First-principles data

Calculations on a Ga atom (bonded to 5 O; to 4 O without the defect; 2.45 Å from the defect) at interstitial H (charge +1; as a hydroxyl; nearest metals Ga at 2.4 Å, Ga at 2.4 Å, Ga at 2.5 Å, Ga at 2.9 Å and Zn at 3.1 Å) in non-crystalline Ga-Zn oxide of metal composition Ga:Zn = 5:1 with r2SCAN (remark: not checked against measurements; a learned potential made the glass; without the cell's charged background, about 0.2 eV higher per unit of positive charge; with the core hole its sign may differ) yield a Ga 1s binding energy shift without final-state effects, relative to the Ga average in the defect-free film of 0.67 eV and an initial-state Ga 1s core-level shift (CLS) from the same atom's binding energy in the pristine structure of 0.46 eV.
Calculations on a Ga atom (bonded to 4 O; to 5 O without the defect; 2.55 Å from the defect) at an O vacancy (charge 0; the missing O was bonded to 2 In and 2 Ga; nearest metals Ga at 1.5 Å, In at 1.8 Å, In at 2.2 Å, Ga at 2.5 Å and Ga at 3.7 Å) in non-crystalline In-Ga oxide of metal composition In:Ga = 1:2 with r2SCAN (remark: not checked against measurements; a learned potential made the glass; with the core hole its sign may differ) yield a Ga 1s binding energy shift without final-state effects, relative to the Ga average in the defect-free film of 0.35 eV and an initial-state Ga 1s core-level shift (CLS) from the same atom's binding energy in the pristine structure of 0.17 eV.
Calculations on a Ga atom (bonded to 5 O; 3.54 Å from the defect) at an O vacancy (charge 0; the missing O was bonded to 3 Ga; nearest metals Ga at 1.5 Å, Ga at 1.6 Å, Ga at 2.4 Å, In at 3.4 Å and Ga at 3.4 Å) in amorphous In-Ga oxide (In:Ga = 1:1) with r2SCAN (remark: not checked against measurements; a learned potential made the glass; with the core hole its sign may differ) yield a Ga 1s binding energy shift without final-state effects, relative to the Ga average in the defect-free film of -0.10 eV and an initial-state Ga 1s core-level shift (CLS) from the same atom's binding energy in the pristine structure of 0.14 eV.
With r2SCAN, we obtain for a Ga atom (neighbours O at 1.86, 1.90, 1.95 and 2.27 Å; H at 1.55 Å; nearest metal Ga at 2.86 Å; 1.55 Å from the defect) at an O vacancy holding one H (charge +1; as H on metal; the missing O was bonded to 2 Ga and 1 Zn; nearest metals Ga at 1.7 Å, Zn at 3.0 Å, Ga at 3.0 Å, Ga at 3.2 Å and Ga at 3.5 Å) in non-crystalline Ga-Zn oxide of metal composition Ga:Zn = 2:1 (remark: not checked against measurements; a learned potential made the glass; includes a lasting rearrangement of the glass; without the cell's charged background, about 0.2 eV higher per unit of positive charge; with the core hole its sign may differ) a Ga 1s binding energy shift without final-state effects, relative to the Ga average in the defect-free film of -0.18 eV and an initial-state Ga 1s core-level shift (CLS) from the same atom's binding energy in the pristine structure of -0.23 eV.
Calculations on a Ga atom (bonded to 4 O; 3.73 Å from the defect) at interstitial H (charge +1; as a hydroxyl; nearest metals Ga at 2.4 Å, Ga at 2.5 Å, Ga at 2.7 Å, Ga at 2.7 Å and In at 3.5 Å) in amorphous In-Ga oxide (In:Ga = 1:5) with r2SCAN (remark: not checked against measurements; a learned potential made the glass; includes a lasting rearrangement of the glass; without the cell's charged background, about 0.2 eV higher per unit of positive charge; with the core hole its sign may differ) yield a Ga 1s binding energy shift without final-state effects, relative to the Ga average in the defect-free film of 0.38 eV and an initial-state Ga 1s core-level shift (CLS) from the same atom's binding energy in the pristine structure of -0.10 eV.
Calculations on a Ga atom (bonded to 5 O; 3.24 Å from the defect) at an O vacancy holding one H (charge +1; as H on metal; the missing O was bonded to 1 In, 1 Ga and 1 Zn; nearest metals Ga at 1.9 Å, In at 2.1 Å, Zn at 2.2 Å, Ga at 3.5 Å and Zn at 3.6 Å) in amorphous In-Ga-Zn oxide (In:Ga:Zn = 1:4:1) with r2SCAN (remark: not checked against measurements; a learned potential made the glass; without the cell's charged background, about 0.2 eV higher per unit of positive charge; with the core hole its sign may differ) yield a Ga 1s binding energy shift without final-state effects, relative to the Ga average in the defect-free film of 0.55 eV and an initial-state Ga 1s core-level shift (CLS) from the same atom's binding energy in the pristine structure of 0.11 eV.
With r2SCAN, we obtain for a Ga atom (bonded to 4 O; 2.85 Å from the defect) at interstitial H (charge +1; as a hydroxyl; nearest metals Ga at 2.4 Å, In at 2.6 Å, Ga at 2.8 Å, Ga at 2.9 Å and In at 3.0 Å) in non-crystalline In-Ga oxide of metal composition In:Ga = 2:1 (remark: not checked against measurements; a learned potential made the glass; without the cell's charged background, about 0.2 eV higher per unit of positive charge; with the core hole its sign may differ) a Ga 1s binding energy shift without final-state effects, relative to the Ga average in the defect-free film of 0.30 eV and an initial-state Ga 1s core-level shift (CLS) from the same atom's binding energy in the pristine structure of 0.06 eV.